Computed values

Formula, System, Method, Calculated bandgap energy [eV]
FeRh₂Al₈, "(001) surface slab, about 11 Å thick, orientation given in the ordered crystal's axes, with indium in place of the outermost aluminum", r2SCAN meta-GGA, 0.00